formula & symmetry & system & method & remark & formation energy per atom [eV atom⁻¹] \\
\hline
La2PbI2 & R-3m & - & PBEsol+D3(BJ) & doubtful: it includes the strain energy of another functional's geometry & -1.36 \\
ScGaO3 & P63/mmc & - & WC & doubtful: it includes the strain energy of another functional's geometry & -2.54 \\
SnAl$_{2}$Fe$_{3}$ & P$\bar{3}$m1 & - & PBEsol & - & -0.18 \\
Ta2MoSi2C5 & P3m1 & P3m1 order with 36% unlike pairs & LDA & doubtful: it includes the strain energy of another functional's geometry & 0.16 \\
NbRe2S3Se3 & P3m1 & - & SCAN+rVV10 & doubtful: it includes the strain energy of another functional's geometry & -0.49 \\
In$_{3}$NiAg$_{4}$ & P2/m & - & PET-OMat-S (machine-learned potential) & - & 0.01 \\
Fe$_{8}$Ru & I4/mmm & - & TM & doubtful: it includes the strain energy of another functional's geometry & 0.19 \\
Ga$_{4}$Li$_{3}$PdBa$_{2}$ & P$\bar{4}$m2 & - & WC & doubtful: it includes the strain energy of another functional's geometry & -0.33 \\
MoCrY$_{2}$CSi$_{2}$ & Cm & - & r²SCAN+rVV10 & - & -0.64 \\
Pd$_{4}$Ni$_{2}$Co$_{6}$Fe$_{3}$ & Cm & Cm ordering, 33% unlike pairs & r2SCAN & doubtful: it includes the strain energy of another functional's geometry & 0.08 \\
SnHgSeTe & P3m1 & - & rVV10 & - & -0.11 \\
SnZrS3Te & P3m1 & - & LAK & doubtful: it includes the strain energy of another functional's geometry & -0.97 \\
NbTaS$_{5}$ & P4/nmm & - & LDA & doubtful: it includes the strain energy of another functional's geometry & -0.70 \\
InCu2SnBi & C2/m & - & r2SCAN & - & 0.10 \\
AgK$_{4}$RbAs$_{2}$ & R$\bar{3}$m & - & optB86b-vdW & doubtful: it includes the strain energy of another functional's geometry & -0.40 \\
Rb2PbSn2Se4 & C2/m & - & SG4 & doubtful: it includes the strain energy of another functional's geometry & -0.69 \\